First-principles data

- Si(111) capped by a monolayer of F, one on each topmost Si, etch step (*Si)3Si• + BCl3(g) → (*Si)3SiCl + BCl2(g) (the dangling bond taking Cl from BCl3), simulation cell with a 1.15 nm² cross-section parallel to the surface: r²SCAN+rVV10 (remark: this method missed its lab check on barriers; semilocal DFT tends to lower or remove radicals' barriers) activation barrier (from the adsorbed state) 1.03 eV, transition-state energy (relative to the separated reactants) 0.73 eV, reverse barrier (from the adsorbed products) 0.08 eV, overall barrier (largest rise from any state to a later one, desorption included) 1.15 eV
- clean Si(001)-2×1 with +3.0% in-plane biaxial strain, reaction As (adatom) + Si (top layer) → As (top layer) + Si (adatom) (an adatom's exchange into the top layer), cell cross-section 2.51 nm² parallel to the surface: HSE06-D3(BJ)//r²SCAN+rVV10 (remark: not checked against measurements; a bare dimer is flat rather than buckled in some state; a structure isn't fully relaxed; its electronic state is in doubt; on this stretched face a flat dimer may be lower) activation barrier 1.12 eV, reverse barrier 1.41 eV
- amorphous Al2O3 surface bearing 7.2 OH groups per nm², reaction O-H* + GeCl4 → O-GeCl3* + HCl, cell footprint 1.11 nm²: rev-vdW-DF2//r²SCAN+rVV10 (remark: r2SCAN+rVV10 missed its lab check on barriers; includes a surface proton's move; one patch of a glass that a learned potential made; the slab has a lower form) activation barrier (from the adsorbed state) 0.19 eV
- a-SiO2 with 4.1 Si-CH3 groups/nm², etch step (*O)2Si(CH3)2 + HF(g) + HF(g) → (*O)2SiF(CH3) + CH4(g) + HF(g) (HF replacing CH3, with a second HF as the proton's relay), at the Si atom initially bonded to two O (1.64, 1.65 Å) and two C (1.84, 1.85 Å), 1.85 Å bond cleaved, 1.45 nm² surface cell: HSE06-D3(BJ)//r²SCAN+rVV10 with a ωB97M-V cluster correction (remark: r2SCAN+rVV10 missed its lab check on barriers; may include the release of crowding strain; one patch of a glass that a learned potential made; one site of one small amorphous model) activation barrier (from the adsorbed state) 2.20 eV, transition-state energy (relative to the separated reactants) 1.38 eV, reverse barrier (from the adsorbed products) 3.47 eV
- amorphous Si3N4 slab bearing 4.3 NH2 and 4.3 NH per square nanometer of surface, etch step (*N)3Si(OH) + H2O(g) → (*N)2Si(OH)2 + *NH (H2O breaking the Si-N back bond, with a neighbouring group of the surface as the proton's relay), Si site with initial bond lengths Si-O 1.65 Å and Si-N 1.74, 1.75, 1.77 Å, breaking the 1.75 Å bond, 1.16 nm² cell: HSE06-D3(BJ)//r²SCAN+rVV10 (remark: r2SCAN+rVV10 missed its lab check on barriers; its edge-sharing tetrahedra may be unusually reactive; one patch of a glass that a learned potential made; one site of one small amorphous model; the surface is metastable, as it has a lower form) activation barrier (from the adsorbed state) 2.25 eV, transition-state energy (relative to the separated reactants) 1.69 eV, reverse barrier 2.28 eV
- Si0.5Ge0.5(100) (2×1) reconstruction with one Cl on each atom of the dimers, etch step (*Si)SiCl3 + *Ge-Cl → *Si-*Ge + SiCl4(g), where the two that stay were already bonded before the step (SiCl4 leaving, with a neighbour's Cl; once the site has reacted with 2 HCl), simulation cell with a 1.22 nm² cross-section parallel to the surface: RPBE//r²SCAN+rVV10 (remark: r2SCAN+rVV10 missed its lab check on barriers; includes the strain of a crowded layer; one random arrangement of the alloy) activation barrier 0.62 eV, reverse barrier (from the adsorbed products) 1.46 eV
- hydroxylated monoclinic HfO2(-111), with 2.3 terminal OH and 2.3 bridging OH per nm², reaction O-H* + HfCp(NMe2)3 → O-Hf(NMe2)3* + CpH (first ligand exchange), 1.31 nm² cell: RPBE//r²SCAN+rVV10 (remark: r2SCAN+rVV10 missed its lab check on barriers; a higher saddle may lie on the way; a lower path may exist) activation barrier (from the adsorbed state) 0.62 eV, transition-state energy (relative to the separated reactants) 2.29 eV, reverse barrier (from the adsorbed products) 2.43 eV, overall barrier (largest rise from any state to a later one, desorption included) 2.29 eV
- clean In2O3(111) surface of the bixbyite phase, ligand transfer O* + NbCl5 → O-NbCl4* + Cl*, which hands Cl to a top In atom (originally bonded to 5 O), simulation cell with a 1.78 nm² cross-section parallel to the surface: r²SCAN+rVV10 (remark: not checked against measurements; a higher saddle may lie on the way) activation barrier (from the adsorbed state) 0.98 eV, transition-state energy (relative to the separated reactants) -1.91 eV